At the r²SCAN level, Ga3Al2BN6 in P3m1 shows a formation energy of -0.89 eV atom⁻¹.
According to LDA, Nb₃Sb in No. 223 (P = 8 GPa) (remark: doubtful) has an average DOS within approximately ±0.2 eV of the Fermi level of 0.561 states/eV per atom.
At the r²SCAN level, HfSi in P63/mmc shows an average DOS within approximately ±0.2 eV of the Fermi level of 0.149 states/eV per atom, a direction-averaged ωp of 2.163 eV, an intraband plasma frequency ωp (E ∥ ab) of 1.628 eV, a bare c-axis plasma frequency ωp,c of 2.957 eV, a directionally averaged resistivity–mean free path product of 61.74 10⁻¹⁶ Ω m² and a (ρλ)_ab of 97.16 10⁻¹⁶ Ω m².
According to PBEsol, ordered Hf₀.₅Zr₀.₅B₂ in No. 191 has a bulk modulus B0 of 258 GPa.
At the r²SCAN+SOC level, TaRu₅Si₄ in No. 123 (P = 2 GPa) shows a mean atomic volume of 12.9 Å³ per atom.
At the HSE06 level, La2Co2NiPtAs4 in C222 (remark: doubtful) shows a formation energy of -0.96 eV atom⁻¹.
According to PBEsol, Mg₈Te₇O in No. 156 (remark: doubtful) has a directionally averaged hole effective mass (harmonic mean) of 0.472 m_0.
According to PBEsol, ordered Mg₀.₄Cd₀.₆S in No. 160 (+1.5% (0001) biaxial strain, out-of-plane dimension fixed) (remark: without LO-TO splitting) has a highest phonon wavenumber at q = 0 (without LO–TO splitting) of 371 cm-1.
According to PBEsol+D3, Mg4TeSe3 in P63mc has a directionally averaged hole effective mass (harmonic mean) of 0.536 m_0.
At the r²SCAN level, Mg3Zn3S2Se4 in Cm shows a CBM effective mass of 0.19 m_0.
According to evGW@r²SCAN, MgZn₂PBr₃ in No. 6 has a calculated minimum direct band gap of 4.000 eV.
At the rVV10 level, Lu₃H₃I₂ClBr₃ in No. 8 shows a lowest zone-center optical phonon frequency (negative if imaginary) of 77.04 cm-1.